| crystal | space group | system | theory | density of states within about 0.4 eV of the Fermi level [states/eV per atom] |
|---|---|---|---|---|
| AlBiS2 | C2/m | Sn substituting for Al, 1 in 8 | r²SCAN+SOC | 0.132 |